{"formula": "Pt8Fe", "sg": "No. 139", "xc": "r2SCAN", "cell volume per atom [A^3/atom]": 15.0}
{"formula": "NiAuSb4", "sg": "P21/c", "xc": "r2SCAN", "cell volume per atom [A^3/atom]": 22.8}
{"formula": "AlAu3Pd4", "sg": "No. 139", "xc": "r2SCAN", "cell volume per atom [A^3/atom]": 15.7}
{"formula": "Ga8Pd3Ho3", "sg": "No. 71", "xc": "r2SCAN", "cell volume per atom [A^3/atom]": 17.8}